Computed values

Compound & Symmetry & System & Method & Distance from carbon to the furthest atom in its first coordination sphere [Å] \\
\hline
C6H10S2 & P21/c & +1.5% biaxial strain in the (001) plane & HSE06+D3 & 1.095 \\